Simulation summary

LaNbO4 [P21] by PBEsol -> average La-site bond length (7 nearest neighbors) 2.463 Å